Calculated properties

| formula | symmetry | system | method | remark | result |
|---|---|---|---|---|---|
| CuAu5Sn4 | I4, no. 79 | - | PET-MAD-S 1.6 (machine-learned potential) | - | elastic stiffness coefficient c44 10.47 GPa; Poisson's ratio (Hill) 0.435; longitudinal acoustic velocity (polycrystalline average) 2.832 km s⁻¹; v_t (polycrystal) 0.960 km s⁻¹; θ_D^el 118.0 K |
| FeCo2B | Pna21 | - | PBEsol | - | formation energy from the elements -0.24 eV atom⁻¹ |
| V8Ni | I4/mmm, no. 139 | neutral v_{V} (14-fold site), 27-site supercell, μ_V at the V-rich limit | PBEsol | - | formation energy 2.79 eV |
| (1 1 0)-oriented HfNbIn surface | I4mm, no. 107 | 22.6 Å thick layer | HSE06 | doubtful: it includes the strain energy of another functional's geometry | surface energy per unit area 1.88 J/m^2 |
| ordered InP0.5Sb0.5 | P1, no. 1 | - | SCAN+rVV10 | - | calculated energy gap between occupied and unoccupied states 0.032 eV |
| Hf4AuC2S | P-6m2, no. 187 | B_{C}, on 1 of 8 sublattice sites | r2SCAN+SOC | - | mean density of states in a window of roughly ±0.4 eV centred on E_F 0.412 states/eV per atom |
| Ti3N | R-3c, no. 167 | - | HSE06 | - | mean density of states in a window of roughly ±0.2 eV centred on E_F 0.511 states/eV per atom |
| (10-11)-oriented Mo6Ni7 surface | R-3m, no. 166 | 4.0 Å thick layer | r2SCAN+rVV10 | - | electron work function 4.44 eV |
| (1 0 1)-oriented V5MoMn4 surface | P4/mmm, no. 123 | 11.3 Å thick layer | PBEsol | - | electron work function 4.12 eV |
| Ga2AlAsP2 | C222_1, no. 20 | - | PBEsol | - | V/N 21.0 Å^3/atom |
| (1 0 0)-oriented Nb5W4 surface | I4/mmm, no. 139 | 9.7 Å thick layer | vdW-DF3-opt1 | - | electron work function 4.24 eV |
| Mn2Fe2Pd3Ni | F222, no. 22 | - | r²SCAN | - | net magnetic moment μ 2.05 μB/atom |